Simulation summary

| compound | symmetry | theory | density [g/cm³] | mean distance to the nearest neighbour [Å] | lattice constant a [Å] | lattice constant b [Å] | lattice constant c [Å] | mean distance from the I site to its first shell of neighbours [Å] |
|---|---|---|---|---|---|---|---|---|
| orthorhombic I2 K2 P2 Zn3 | Ima2, No. 46 | PBE | 3.594 | 2.691 | 14.70 | 11.64 | 6.369 | 2.944 |